[r2SCAN] ordered In0.5Ga0.25Al0.25N (Pm), neutral Al-on-Ga antisite, 32-atom cell, from the pure elements: formation enthalpy = -1.95 eV
[PET-OMat-S (machine-learned potential)] GaNi2Al (Fm-3m), neutral Ga vacancy, 32-atom cell, from the pure elements: formation enthalpy = 1.84 eV
[PBE+D3(BJ)] HfZrS3Se (P3m1), neutral Se interstitial, 24-atom cell, from the pure elements: formation enthalpy = 1.84 eV
[MACE-MPA-0 (machine-learned potential)] SeTe2Zn3 (P3m1), neutral Se-on-Te antisite (site 2 of 4), 36-atom cell, from the pure elements: formation enthalpy = -0.40 eV
[PET-OMat-S (machine-learned potential)] manganese sulfide (MnS) (R-3m), neutral S vacancy, 28-atom cell, Mn-rich (remark: doubtful): formation enthalpy = 1.61 eV
[PBEsol] As3Ba4 (I-43d), neutral As vacancy, 28-atom cell, As-rich: formation enthalpy = 0.38 eV
[LDA] RbZn4As3 (P4/mmm), neutral As-on-Zn antisite, 32-atom cell, from the pure elements (remark: doubtful: it includes the strain energy of another functional's geometry): formation enthalpy = 1.55 eV
[PET-MAD-S 1.6 (machine-learned potential)] ordered Hf0.5Ti0.5Si2 (Amm2), neutral Ti vacancy, 30-atom cell, from the pure elements: formation enthalpy = 3.21 eV
[LDA] ordered In0.25Ga0.75N (P3m1), neutral Ga vacancy (site 2 of 3), 32-atom cell, from the pure elements (remark: doubtful: it includes the strain energy of another functional's geometry): formation enthalpy = 7.82 eV
[PBE] HfN2W (P-6m2), neutral interstitial C, 36-atom cell, from the pure elements: formation enthalpy = 3.88 eV
[PBE] AlGaInN3 (P3m1), neutral In-on-Ga antisite, under -1.5% of biaxial strain in the (0001) plane (on the ordered crystal's own axes), 24-atom cell, from the pure elements: formation enthalpy = 1.54 eV
[LDA] gallium phosphide (GaP) (R-3m), neutral P vacancy, 28-atom cell, P-rich (remark: doubtful: it includes the strain energy of another functional's geometry): formation enthalpy = 2.85 eV
[PBEsol] As7Ga3In4 (Cm), neutral In vacancy (site 3 of 4), 42-atom cell, from the pure elements: formation enthalpy = 2.84 eV
[r2SCAN] As5GaIn5P (P3m1), neutral As vacancy (site 3 of 5), 36-atom cell, from the pure elements: formation enthalpy = 2.78 eV
[PET-MAD-S 1.6 (machine-learned potential)] CHf2S (R-3m), neutral interstitial H, 28-atom cell, from the pure elements: formation enthalpy = 0.97 eV
[PBEsol] MgCdTe2 (R3m), neutral Cd-on-Te antisite (next to 3 Cd and 1 Mg), under -2% of biaxial strain in the (0001) plane ({111} on the underlying cubic axes), 28-atom cell, from the pure elements: formation enthalpy = 3.24 eV
[SevenNet-0 (machine-learned potential)] Ga3B2As5 (Cm), neutral B interstitial, 30-atom cell, from the pure elements: formation enthalpy = 0.97 eV
[r2SCAN] Ti3MoN2 (Imm2), neutral Ti interstitial, under -3% of biaxial strain in the (001) plane ({001} on the underlying tetragonal axes), 30-atom cell, from the pure elements: formation enthalpy = 2.86 eV
[AM05] MoO3 (Pm-3m), neutral Cu interstitial, 32-atom cell, O-rich (remark: doubtful: it includes the strain energy of another functional's geometry): formation enthalpy = 0.41 eV
[SCAN] Ga4SeS3 (P3m1), neutral Se vacancy, under -2.4% of biaxial strain in the (0001) plane, 32-atom cell, from the pure elements (remark: doubtful: it includes the strain energy of another functional's geometry): formation enthalpy = 2.22 eV
[r2SCAN] CCrHf2N2 (P3m1), neutral Cr-on-Hf antisite (next to 3 C and 3 N), 24-atom cell, from the pure elements (remark: doubtful: it includes the strain energy of another functional's geometry): formation enthalpy = 3.74 eV
[PBE] GaAlAsSb (R3m), neutral Ga vacancy, 28-atom cell, from the pure elements: formation enthalpy = 1.97 eV
[r2SCAN] Li7Sn2 (Cmmm), neutral Li vacancy (site 1 of 6), 36-atom cell, Sn-rich: formation enthalpy = 0.27 eV
[PET-OMat-S (machine-learned potential)] 3C-SiC (F-43m), neutral C vacancy, 54-atom cell, Si-rich: formation enthalpy = 3.02 eV
[RPBE] Ge9Si (Cm), neutral Ge vacancy (site 2 of 9), 30-atom cell, Si-rich (remark: doubtful: it includes the strain energy of another functional's geometry): formation enthalpy = 1.07 eV
[vdW-DF-cx] As6B5Ga (Pmm2), neutral B-on-As antisite (site 3 of 4), 24-atom cell, from the pure elements (remark: doubtful: it includes the strain energy of another functional's geometry): formation enthalpy = 2.10 eV
[LDA] ordered Ge1.5Si1.5N4 (P-6), neutral N vacancy (next to 3 Si), 28-atom cell, from the pure elements (remark: doubtful: it includes the strain energy of another functional's geometry): formation enthalpy = 6.36 eV
[LDA] diamond cubic silicon (Fd-3m), neutral Si self-interstitial, 32-atom cell, from the pure elements: formation enthalpy = 3.43 eV
[PET-OMat-S (machine-learned potential)] MoSi8Ti3 (Imm2), neutral Si vacancy (next to 2 Mo, 4 Si and 2 Ti), 36-atom cell, from the pure elements: formation enthalpy = 0.66 eV
[PBE+D3(BJ)] ordered W0.5Mo0.5SeTe (P3m1), neutral Mo vacancy, 24-atom cell, from the pure elements: formation enthalpy = 3.88 eV
[LDA] ordered In0.5Ga0.5S (P-6m2), neutral In-on-Ga antisite, 32-atom cell, from the pure elements (remark: doubtful: it includes the strain energy of another functional's geometry): formation enthalpy = 0.13 eV
[PBEsol] YSc2N3 (P2/m), neutral N vacancy (site 3 of 4), 24-atom cell, from the pure elements: formation enthalpy = 3.51 eV